When Zr at the Σ5 symmetric tilt grain boundary on the (310) plane with [001] tilt axis in fcc Cu (one impurity atom per 0.81 nm²) is calculated with RPBE (remark: the same calculation in r2SCAN missed its lab check), the segregation energy from a substitutional site in bulk Cu (negative if bound) (most stable site) is -1.40 eV.